| Compound | Space group | Theory | Enthalpy of formation [eV atom⁻¹] |
|---|---|---|---|
| BaNiGa | P-6m2, No. 187 | r²SCAN+rVV10 | -0.2 |
| VRu3 | Pm-3m, No. 221 | RPA@r²SCAN | -0.1 |